Within PBEsol, MgZnSn2O6 (R3) (+0.75% biaxial strain in the (0001) plane) is found to have an out-of-plane strain normal to (0001) of -0.605 %.
Within LDA, CuIn2Al3O8 (Cm) (remark: doubtful: it includes the strain energy of another functional's geometry) is found to have an enthalpy of formation of -2.5 eV atom⁻¹.
CdZn5S4Se2 (P3m1) (uniaxially strained by +0.8% along [1-100]) was studied in PBEsol+D3(BJ), where its computed Eg^dir equals 1.133 eV.
HfZrSiGeO8 (Cm) was studied in PBE, where its density ρ equals 5.712 g cm⁻³, its mean nearest-neighbour distance equals 1.879 Å, its a-axis length equals 10.69 Å, its cell length b equals 3.831 Å, its cell parameter along the c axis equals 7.566 Å and its lattice angle β of the conventional cell equals 110.8 degrees.
Sr4RhTaO8 (C2/m) (sheared by +6.75% between the [100] and [010] axes) was studied in SevenNet-0 (machine-learned potential), where its E_strain equals 9.888 meV per atom and its τ equals 3.251 GPa.
HfNbN2 (P4/mmm) was studied in PBEsol, where its average DOS within approximately ±0.4 eV of the Fermi level equals 0.393 states/eV per atom.
Within PBEsol, CdZnGa4O8 (F-43m) (remark: without LO-TO splitting) is found to have a highest-frequency Γ mode without LO–TO splitting of 737 cm-1.
Within PBEsol, ScPb2NbO6 (Pmm2) (uniaxially strained by +0.8% along [010]) is found to have an E_strain of 0.429 meV per atom and a uniaxial normal stress (compression negative) of 1.362 GPa.